DFT results

According to OFR2, Ni$_2$PtSe$_6$ [R$\bar{3}$, no. 148] (remark: doubtful: it includes the strain energy of another functional's geometry) has a mixing energy relative to NiSe$_2$ and PtSe$_2$ in the P$\bar{3}$m1 structure of 8.796 meV atom⁻¹.